Computed values

Crystal	Symmetry	System	Functional	Result
NbIr2	I4_1/amd, tetragonal	(001) surface, 12.0 Å film	PBEsol+DMFT	largest lasting moment of a d shell in the paramagnet 0.126 μB; largest instantaneous moment of a d shell 1.721 μB; mass enhancement of the quasiparticles 1.044
CrSnO4	I-4m2, tetragonal	(100) surface, 7.6 Å film	PBEsol+DMFT	largest lasting moment of a d shell in the paramagnet 1.998 μB; largest instantaneous moment of a d shell 2.364 μB; mass enhancement of the quasiparticles 3.722
LaMnFeSi2	I-4m2, tetragonal	(100) surface, 4.0 Å film	PBEsol+DMFT	largest lasting moment of a d shell in the paramagnet 3.598 μB; largest instantaneous moment of a d shell 3.726 μB
LaNi2GeSb	P4/nmm	(110) surface, 4.3 Å film	PBEsol+DMFT	largest lasting moment of a d shell in the paramagnet 0.106 μB; largest instantaneous moment of a d shell 1.006 μB; mass enhancement of the quasiparticles 1.276